{"compound": "Cu2PdSc2", "system": "thin (110)-oriented layer, roughly 12 angstroms thick, using the ordered phase's crystallographic axes, outermost copper atoms replaced by silver", "method": "HSE", "workfunction [eV]": 4.01}